ordered Ta<sub>0.5</sub>Nb<sub>1.5</sub>Ni (Amm2, orthorhombic), biaxial ε<sub>∥</sub> = -0.8%, (100) plane | HISS | atomic volume: 15.1 Å^3/atom